Computed values

We ran HISS on Ag2Pt6Zn in Fmmm and found that its volume is 15.3 Å³/atom. When AgAsO4Zn in I-4 is calculated with GGA-PBEsol, the lowest optical phonon at the zone centre (negative if imaginary) is 45.01 cm⁻¹. We ran N12 on substitutional As on the S site in Ag2GeHgSTe3 in Cm (1 in 4) (remark: doubtful: it includes the strain energy of another functional's geometry) and found that its substitution energy is 0.95 eV. When the (11-20) surface of TiCo2P2 in P-3m1 (3.6 Å film) is calculated with PBEsol+SOC (remark: doubtful: the result may owe much to the strain of another method's geometry), the largest spin moment on one atom is 1.057 μB. When N substituting for O in ScGeO in P4/nmm (1 in 8) is calculated with AM05 (remark: doubtful), the density of states within about 0.4 eV of the Fermi level is 0.198 states/eV per atom. When the (001) surface of Nb4Au in C2/m (5.4 Å film) is calculated with r2SCAN+rVV10, the surface energy is 2.37 J/m2. When Ru4GeSi3 in P4/mmm is calculated with GGA-PBEsol, the lowest optical phonon at the zone centre (negative if imaginary) is 80.97 cm⁻¹. We ran HSE on AlIn5P2As3Sb in Pm and found that its computed band gap is 0.47 eV. We ran GGA-PBEsol on BaCa2Mg in P4mm (remark: without LO-TO splitting) and found that its highest zone-center phonon is 188 cm-1. We ran HSE on Br6CaIn2Pb in R3 and found that its volume is 37.8 Å³/atom. We ran r2SCAN+D4 on a neutral As vacancy in B4P2AsSb in P-4m2 (32-atom cell) and found that its net spin moment of the cell is 1 μB and its largest spin moment on one atom is 0.107 μB. We ran r²SCAN on CuGaMg6O8 in P4/mmm and found that its density of states within about 0.4 eV of the Fermi level is 0.044 states/eV per atom. When a (100) slab of Mn3NaO6 in C2/m (9.4 Å film) is calculated with GGA-PBEsol, the magnetic moment is 0.90 μB/atom. When a (001) slab of Ag4Cu in Cmcm (4.0 Å film) is calculated with SOGGA, the computed band gap is 0.00 eV. When Ag9Cu in C2/m is calculated with GGA-PBEsol (remark: without LO-TO splitting), the highest zone-center phonon is 195 cm-1. We ran HSE03+SOC on KRhTe2 in P-3m1 and found that its computed band gap is 0.48 eV. When ordered Zr0.75Ti0.25Se0.5Te1.5 in P2/m is calculated with rev-vdW-DF2, the density of states within about 0.4 eV of the Fermi level is 0.379 states/eV per atom. When LiNiScSi in F-43m is calculated with HISS, the computed widest gap near the Fermi level is 0.959 eV and the computed gap between filled and empty levels is 0.959 eV. We ran HSE on substitutional As on the S site in PbFCl-type yttrium sulfide fluoride (1 in 8) and found that its computed widest gap near the Fermi level is 0.894 eV, its computed gap between filled and empty levels is 0.894 eV, its net spin moment of the cell is 1 μB and its largest spin moment on one atom is 0.510 μB. When a (100) slab of CuMg4Zn in I422 (6.5 Å film) is calculated with mBEEF, the work function is 3.49 eV. When a (110) slab of Pt3RhV2 in Pmm2 (4.4 Å film) is calculated with WC (remark: doubtful: it includes the strain energy of another functional's geometry), the surface energy is 2.27 J/m2. When substitutional Pb on the In site (site 2 of 3) in In5MgZr2 in Pbam (1 in 20) is calculated with r2SCAN+rVV10, the density of states within about 0.4 eV of the Fermi level is 0.423 states/eV per atom. When InS2Y in R3m is calculated with PET-OMat-S (machine-learned potential), the shear modulus (Hill average) is 18.31 GPa, the Young's modulus (Hill average) is 47.46 GPa, the Poisson's ratio (Hill average) is 0.296, the longitudinal speed of sound in a polycrystal is 3.854 km/s, the transverse speed of sound in a polycrystal is 2.073 km/s and the elastic Debye temperature is 232.3 K. When a slab cut parallel to the (110) plane of CaInLaZn (about 8 Å thick, with Sr for the outermost Ca) is calculated with GAM, the work function is 2.99 eV. We ran r²SCAN on a neutral La vacancy in La2LiO6Ru in P2_1/c (40-atom cell) (remark: not the ground state) and found that its mean outward shift of the defect site's first shell of neighbours is 0.151 Å and its largest shift of a host atom is 0.204 Å. When neutral In on the Al site in AlInSc in P-6m2 (36-atom cell) is calculated with r²SCAN, the mean outward shift of the defect site's first shell of neighbours is 0.077 Å and the largest shift of a host atom is 0.081 Å. When a (010) slab of ordered HgSe0.2Te0.8 in Cm (4.6 Å film) is calculated with SevenNet-0+D3(BJ) (machine-learned potential), the surface energy is 0.20 J/m2. When PS4Sc4 in I4/m is calculated with MACE-MPA-0 (machine-learned potential), the shear modulus (Hill average) is 52.60 GPa, the Young's modulus (Hill average) is 125.1 GPa, the elastic constant C11 is 151.1 GPa, the elastic constant C12 is 16.21 GPa, the elastic constant C13 is 21.08 GPa and the elastic constant C33 is 189.0 GPa. When substitutional P on the Se site (next to 3 Cd and 1 Zn) in ordered Cd0.4Hg0.2Zn0.4Se in R3m (1 in 20) is calculated with r²SCAN, the lattice constant a is 4.178 Å, the lattice constant c is 52.12 Å, the mean distance from the doped site to its 4 nearest neighbours is 2.448 Å and the change in volume per atom is -0.677 %. We ran TPSS on a neutral As vacancy (site 5 of 7) in ordered InP0.125As0.875 in Pm (32-atom cell, from the pure elements) (remark: doubtful: it includes the strain energy of another functional's geometry) and found that its formation energy is 2.13 eV. We ran rev-vdW-DF2 on IrMgO6Zn2 in R3 and found that its density of states within about 0.4 eV of the Fermi level is 0.544 states/eV per atom. We ran GGA-PBEsol on a neutral Rh vacancy (7-fold site) in Cu2Rh7Sr3 in C2/m (36-atom cell) and found that its density of states within about 0.4 eV of the Fermi level is 1.086 states/eV per atom.